Lu2ScNbO7 (Cmcm); MACE-MPA-0 (machine-learned potential); formation energy -3.37 eV atom⁻¹
Ga7P2As4Sb (R3m); PET-OMAD-S (machine-learned potential); formation energy -0.29 eV atom⁻¹
SnMg2S3 (P3m1); HSE; formation energy -1.03 eV atom⁻¹
Ga2Al2NP3 (P3m1); AM05 (remark: doubtful: it includes the strain energy of another functional's geometry); formation energy -0.42 eV atom⁻¹
Zr2Mo2C3 (R-3m); r2SCAN+rVV10; formation energy -0.32 eV atom⁻¹
Ti3VS6 (R-3); mBEEF (remark: doubtful: it includes the strain energy of another functional's geometry); formation energy -1.42 eV atom⁻¹
HfCoPdIn (P-43m); MACE-MPA-0 (machine-learned potential); formation energy -0.47 eV atom⁻¹
Ba2BiNbO6 (C2/m); r²SCAN; formation energy -2.75 eV atom⁻¹